DFT results

We ran LAK on r2SCAN geometries on the Ia-3 phase of In2O3 with silicon incorporated at 1.56% of its indium sites (4.8×10²⁰ dopants per cm³) (periodic neutral impurity centers of point group -3, first coordination shell of 6 O, pristine r2SCAN lattice vectors, non-SOC calculation) (remark: not checked against measurements; another form is close in energy, and other methods may prefer it) and found that its Fermi level position above the CBM is 0.814 eV.